Simulation summary

## InGaZnO4 in a low-density amorphous state at 5.24 g/cm³, O atom (bonded to 1 In, 2 Ga and 1 Zn; 3.92 Å from the defect) at an O vacancy holding one H (charge -1; as H on metal; the missing O was bonded to 2 In and 2 Zn; nearest metals In at 1.5 Å, In at 2.1 Å, Zn at 2.5 Å, Zn at 2.6 Å and Ga at 3.9 Å)
r2SCAN results
remark: not checked against measurements; a learned potential made the glass; metals trap two of the electrons, and in HSE06 such forms are almost never as stable as charge +1; without the cell's charged background, about 0.2 eV higher per unit of positive charge; with the core hole its sign may differ
initial-state O 1s core-level shift (CLS) from the mean O binding energy in the defect-free film: 0.38 eV
defect-induced initial-state shift in the O 1s binding energy of the same atom: -0.39 eV